{"compound": "Ge (Fd-3m) with Se on 0.781% of the Ge sites (3.4×10²⁰ cm⁻³)", "system": "periodic array of neutral dopants, at the undoped r2SCAN lattice", "method": "r²SCAN", "mean Δa/a0 (free cell) [%]": 0.155, "doping-induced linear strain coefficient β (ε = βN) [Å³]": 4.55}
{"compound": "SiGe (F-43m) with Cd on 6.25% of the Ge sites (1.5×10²¹ cm⁻³)", "system": "ordered alloy, periodic array of neutral dopants, at the undoped r2SCAN lattice", "method": "r²SCAN", "remark": "not checked against measurements", "mean Δa/a0 (free cell) [%]": 0.410, "doping-induced linear strain coefficient β (ε = βN) [Å³]": 2.80, "calculated ΔEg from dopant-induced strain only [eV]": 0.019}
{"compound": "Zn-substituted BAs (F-43m, 1.56% Zn occupancy on the B site, 5.7×10²⁰ cm⁻³)", "system": "periodically repeated neutral dopants, lattice constants fixed at the undoped r2SCAN values", "method": "r²SCAN", "remark": "not checked against measurements", "mean Δa/a0 (free cell) [%]": 0.271, "doping-induced linear strain coefficient β (ε = βN) [Å³]": 4.75, "calculated ΔEg from dopant-induced strain only [eV]": 0.009}
{"compound": "Ga_Cd-doped wurtzite CdS (P63mc, 1.39% of Cd sites, 2.8×10²⁰ cm⁻³)", "system": "r2SCAN+rVV10-optimized lattice of the undoped material, ordered uncharged dopants", "method": "r²SCAN", "remark": "not checked against measurements", "mean Δa/a0 (free cell) [%]": -0.023, "c-axis lattice strain upon cell relaxation [%]": 0.047, "relative linear expansion perpendicular to c expected on cell optimization [%]": -0.058, "doping-induced linear strain coefficient β (ε = βN) [Å³]": -0.82, "calculated ΔEg from dopant-induced strain only [eV]": 0.000}